First-principles data

Q: What does GAM give for NaScH4 in Cmcm?
A: The calculated minimum direct band gap is 2.280 eV.

Task: estimate the AM05 result for trigonal WAl2O6 in P-31m, No. 162.
Answer: calculated minimum direct band gap 2.868 eV

Task: estimate the DD-RSH-CAM result for hexagonal MgBaPH in P63mc, No. 186 (-3% isotropic strain within the (0001) plane).
Answer: calculated minimum direct band gap 2.586 eV

Task: estimate the r2SCAN result for rhombohedral ordered Sn0.1Ge0.3Si0.6 in R3m, No. 160 (-1.2% isotropic strain within the (0001) plane) (remark: doubtful: the gap is so narrow that the bands may be crossed or inverted).
Answer: calculated minimum direct band gap 0.541 eV

Q: What does PBE0 give for rhombohedral Al2In3PSb4 in R3m, No. 160 (+2% isotropic strain within the (0001) plane)?
A: The calculated minimum direct band gap is 0.792 eV.

Q: What does GLLB-SC give for monoclinic HgCdMgS3 in Cm, No. 8?
A: The calculated minimum direct band gap is 2.395 eV.

Q: What does PBEsol give for hexagonal ScKO2 in P63/mmc, No. 194?
A: The calculated minimum direct band gap is 4.198 eV.

Q: What does B3LYP give for monoclinic AuKCsP in P21/m, No. 11 (pressurized to 4 GPa)?
A: The calculated minimum direct band gap is 1.829 eV.